A surface Ru atom (bonded to 9 Ru, and to Cl of the adsorbate; 1.2 Å below the adsorbate-free surface's top heavy atom; one of 2 alike) beside reacted SiMe3Cl (split into C3H9Si (on O) and Cl (on Ru)) on Ru(0001) with one hcp-bound O atom per four top-layer Ru atoms (2×2 periodicity) (areal coverage of 0.99 per square nanometer) was studied in r2SCAN on r2SCAN+rVV10 geometries (remark: other products may be lower), where its Q$_{Bader}$ of Ru (ground state) equals 0.10 e, its Bader charge on Ru in the core-hole state, including the charge of the hole equals -0.19 e and its peak-to-peak variation of the initial-state ruthenium 3d5/2 shift among like atoms equals 0.12 eV.